Computed values

PBEsol gives Si: silicon with 1 B and 2 P added, and 2 Si removed, in charge state +1, structure 800f0b an energy from the start of -0.40 eV.
a learned potential, on a structure that the potential relaxed and DFT didn't predicts that Cu₁₀PtS₁₂ in #164 has a volume by a learned potential, on a structure that it relaxed and DFT didn't of 17.23 Å³ per atom, a formation energy by a learned potential, on a structure that it relaxed and DFT didn't of -0.146 eV per atom and an energy above rivals by a learned potential, on a structure that it relaxed and DFT didn't of 126 meV per atom.